First-principles data

| formula | space group | system | method | remark | result |
|---|---|---|---|---|---|
| triclinic Ca$_{3}$Mg$_{7}$In$_{4}$ | P$\bar{1}$, triclinic | neutral H interstitial, 28-atom host supercell, chemical potentials taken from the elemental phases | r2SCAN+D3(BJ)+SOC | doubtful: it includes the strain energy of another functional's geometry | defect formation energy 0.09 eV |
| tetragonal Cd$_{2}$SeTe | P4/nmm, tetragonal | Ga-for-Cd substitution (next to 1 Se and 5 Te), 25% Ga substitution | r²SCAN | - | mean density of states in a window of roughly ±0.4 eV centred on E$_{F}$ 0.141 states/eV per atom |
| monoclinic PtAgO$_{2}$ | P2/m, monoclinic | Pd-for-Ag substitution (site 2 of 2), 1/6 substitution | AM05 | - | cell spin magnetic moment 0.955 μB; largest atomic spin magnetic moment 0.503 μB |
| cubic TiNiCuAl | F$\bar{4}$3m, cubic | - | PBEsol+DMFT | - | largest screened d-shell local moment in the paramagnetic phase 0.110 μB; largest equal-time local magnetic moment of any d shell 1.637 μB; ratio of the quasiparticle effective mass to the band mass 1.201 |
| tetragonal ZrVSb(001) slab | I4/mmm, tetragonal | 14.3 Å thick film | r²SCAN | - | surface energy 1.06 J/m^2 |
| PbClI | P3m1 | sheet, 4 layers | r2SCAN+rVV10 | - | cleavage energy E$_{cl}$ 0.19 J/m^2 |
| HfV6Ge6 | P6/mmm | (10-11) surface, 3.9 Å film | PBEsol | - | surface energy 1.89 J/m^2 |
| orthorhombic intermetallic La2YMn4Sn4 | Immm | - | r²SCAN | not the ground state | mean Y–neighbor distance (6 nearest neighbors) 3.224 Å |
| ZrO2 | P42/nmc | Pd substituting for Zr, 1 in 16 | r2SCAN+SOC | doubtful: it includes the strain energy of another functional's geometry | energy of substitution 10.92 eV |
| CuMoO$_{4}$-III(010) slab | - | 14.5 Å thick film | HSE06 | not the ground state | IP 8.11 eV |
| orthorhombic RbAuSe | Cmcm, orthorhombic | - | HISS | - | computed minimum vertical band gap 3.188 eV |
| InGa3P4 | Pm-3m | - | r²SCAN | - | mean density of states in a window of roughly ±0.4 eV centred on E$_{F}$ 0.431 states/eV per atom |
| Ba2ZnAl7 | P-4m2 | Y substituting for Ba, 1 in 8 | vdW-DF-cx | doubtful: it includes the strain energy of another functional's geometry | energy of substitution 0.33 eV |
| Mg2YAg | F-43m | (110) surface, 5.0 Å film | r²SCAN | - | surface energy 0.94 J/m^2 |
| trigonal Ta$_{2}$WN$_{3}$ | P31m, trigonal | - | r²SCAN | - | unit cell dimension a 5.187 Å; length of lattice vector c 2.900 Å |
| Sr2TlSbO6 | R-3 | neutral H interstitial, 30-atom cell | r²SCAN | - | maximum change in position of a host atom 0.583 Å |